Calculated properties

DFT (PBEsol) predicts that cubic NbNi<sub>2</sub> (space group Fd-3m, no. 227) has a mean atomic volume of 13 Å³/atom.
GFN1-xTB (tight binding) gives monoclinic AlB<sub>3</sub>P<sub>4</sub> (space group Cm, no. 8) a mean atomic volume of 14 Å³/atom.